Calculated properties

Calculations on neutral interstitial Na in O3-type TiNaS$_{2}$ (28-atom cell) with TASK yield a D(E) averaged from about 0.4 eV below to about 0.4 eV above E$_{F}$ of 0.517 states/eV per atom.